Simulation summary

the reaction CH2CNCH* → CHCNCH* + H* on Al/Ir-terminated IrAl(110); harmonic transition-state theory on r2SCAN+rVV10//rev-vdW-DF2 (remark: the same calculation in rev-vdW-DF2 missed its lab check on barriers); log10 of the forward rate constant in s⁻¹ at 200 °C: 9.6; log10 of the forward rate constant in s⁻¹ at 300 °C: 10.2; log10 of the forward rate constant in s⁻¹ at 400 °C: 10.6; log10 of the site-normalized backward rate constant in s⁻¹ at unit coverages, 300 °C: 7.2
a-Al₂O₃/a-InGaZnO₄ stack, O vacancy (charge 0; 5.1 Å into the amorphous Al2O3 from the interface; nearest its centre are Al at 1.5 Å, Al at 2.0 Å and Al at 2.1 Å) in a stack; PBEsol on HSE06 geometries (remark: atoms' shifts narrowly missed their lab check; one small model of the interface); defect-induced O 1s BE shift in the initial-state approximation (one atom, 2.6 Å from the defect center): 0.05 eV; initial-state ΔBE(O 1s) due to the defect (single atom, lower ΔBE of 2 site types 2.7 Å from defect center): 0.06 eV; defect-induced O 1s BE shift without final-state effects (one atom 2.7 Å from the defect center, higher signed value of the 2 site types there): 0.22 eV; defect-induced O 1s BE shift in the initial-state approximation (one atom, 2.8 Å from the defect center): 0.20 eV; defect-induced O 1s BE shift in the initial-state approximation (one atom, 2.9 Å from the defect center): 0.05 eV; defect-induced O 1s BE shift in the initial-state approximation (one atom, 3.0 Å from the defect center): 0.12 eV